DFT (r2SCAN) gives Cu5Si3 in C2/m a density of 6.36 g cm⁻³, an energy above the convex hull of competing phases of 58 meV atom⁻¹, an energy of cohesion of 4.19 eV/atom and a N(E_F) of 0.24 per eV per atom.